DFT results

formula  space group  theory  near-Fermi-level density of states (DOS, window half-width ≈ 0.2 eV) [states/eV per atom]
Pd6AgAl2  Fmmm  HSE  0.261